DFT results

When an Ir-on-Ga substitution in α-GaN (net spin 1 μB at charge +1 and 2 μB at charge 0) is calculated with HSE06 + one-dimensional multiphonon theory (remark: from an extrapolated curve; other routes probably dominate; such values missed their lab check badly, and real capture can be far faster), the σ_n (direct multiphonon, 300 K, q = +1) is 1e-15 cm², the σ_n (direct multiphonon, 150 K, q = +1) is 9.3e-16 cm², the σ_n (direct multiphonon, 450 K, q = +1) is 1.5e-15 cm², the nonradiative electron capture coefficient at room temperature, direct multiphonon emission, for a center initially in charge state +1 is 2.7e-08 cm³/s, the thermal activation energy of σ_n near 300 K, electron capture at q = +1 is 0.02 eV and the σ_p (direct multiphonon, 300 K, q = 0) is 5e-21 cm².